compound  symmetry  case  method  remark  result
wurtzite GaN  P63mc  Ca on Ga's site next to Cd on Ga's site, net spin 1 μB at charge -1 and 0 μB at charge -2, in a metastable form at charge -2  HSE06 + one-dimensional multiphonon theory  the pair isn't bound at some charges; from an extrapolated curve; other routes probably dominate; such values missed their lab check badly, and real capture can be far faster  direct multiphonon capture cross-section at 300 K (hole capture at charge -2) 6.1e-17 cm²; direct multiphonon capture cross-section at 150 K (hole capture at charge -2) 3.7e-17 cm²; direct multiphonon capture cross-section at 450 K (hole capture at charge -2) 1.4e-16 cm²; direct multiphonon capture coefficient at 300 K (hole capture at charge -2) 6.1e-10 cm³/s; activation energy of the capture cross-section near 300 K (hole capture at charge -2) 0.04 eV
4H-silicon carbide  P63mc  As_Si-Cl_C, on the hexagonal C and hexagonal Si sites, net moment 1 μB at charge +1 and 0 μB at charge 0  r2SCAN + one-dimensional multiphonon theory with HSE06 coupling  depends on the cell's size; near or past the s-wave limit, so it only shows fast capture; such values missed their lab check badly, and real capture can be far faster  direct multiphonon capture cross-section at 300 K (electron capture at charge +1) 3.2e-13 cm²
alpha-aluminum oxide  -  W_Al, N↑ − N↓ equivalent to 1 μB at q = +2 and 2 μB at q = +1  HSE06 + one-dimensional multiphonon theory  a lower state was found; from an extrapolated curve; such values missed their lab check badly, and real capture can be far faster  direct multiphonon capture cross-section at 300 K (hole capture at charge +1) 2.1e-24 cm²; direct multiphonon capture cross-section at 450 K (hole capture at charge +1) 1.5e-23 cm²; direct multiphonon capture coefficient at 300 K (hole capture at charge +1) 1.7e-17 cm³/s; activation energy of the capture cross-section near 300 K (hole capture at charge +1) 0.11 eV
c-indium(III) oxide  -  Hg_In, In site with 6 O ligands, mean bond length 2.19 Å, net spin moment 0 μB when the charge is +1 and 1 μB when it is 0  HISS + one-dimensional multiphonon theory with HSE06 coupling  a lower electronic state was found; the host also self-traps holes; such values missed their lab check badly, and real capture can be far faster  direct multiphonon capture cross-section at 300 K (hole capture at charge 0) 2.3e-15 cm²
IGZO  P2/m  Hf_In-V_Ga, with an ordered cation distribution, In sublattice site surrounded by 6 O at 2.19 Å on average, net spin moment 1 μB when the charge is -1 and 0 μB when it is -2  HSE06 + one-dimensional multiphonon theory  the carrier changes its orbital on the way; depends on where the coupling is taken; such values missed their lab check badly, and real capture can be far faster  direct multiphonon capture cross-section at 300 K (electron capture at charge -1) 1.3e-17 cm²; direct multiphonon capture cross-section at 150 K (electron capture at charge -1) 3.6e-18 cm²; direct multiphonon capture cross-section at 450 K (electron capture at charge -1) 2.1e-17 cm²; direct multiphonon capture coefficient at 300 K (electron capture at charge -1) 3e-10 cm³/s; activation energy of the capture cross-section near 300 K (electron capture at charge -1) 0.04 eV
wurtzite zinc oxide  -  C_O, N↑ − N↓ equivalent to 3 μB at q = +1 and 2 μB at q = 0  HSE06 + one-dimensional multiphonon theory  one charge is never the lowest (negative U); such values missed their lab check badly, and real capture can be far faster  direct multiphonon capture cross-section at 300 K (hole capture at charge 0) 6.5e-16 cm²; direct multiphonon capture cross-section at 150 K (hole capture at charge 0) 3.7e-16 cm²; direct multiphonon capture cross-section at 450 K (hole capture at charge 0) 1.1e-15 cm²; direct multiphonon capture coefficient at 300 K (hole capture at charge 0) 5.8e-09 cm³/s; activation energy of the capture cross-section near 300 K (hole capture at charge 0) 0.03 eV
baddeleyite (zirconium dioxide)  -  Ni_Zr, N↑ − N↓ equivalent to 1 μB at q = -1 and 2 μB at q = -2  r2SCAN + one-dimensional multiphonon theory with HSE06 coupling  other routes probably dominate; such values missed their lab check badly, and real capture can be far faster  direct multiphonon capture cross-section at 300 K (electron capture at charge -1) 1.3e-24 cm²
monoclinic hafnia  -  N_O-V_O, first O site 3-coordinate by Hf, mean 2.08 Å, second O site 3-coordinate by Hf, mean 2.08 Å, spin-only moments 0 μB (charge +3) and 1 μB (charge +2), charge +2 in a higher-lying local minimum  DD-r2SCAN + one-dimensional multiphonon theory with HSE06 coupling  one charge is never the lowest (negative U); from an extrapolated curve; other routes probably dominate; depends on where the coupling is taken; such values missed their lab check badly, and real capture can be far faster  direct multiphonon capture cross-section at 300 K (electron capture at charge +3) 7.2e-18 cm²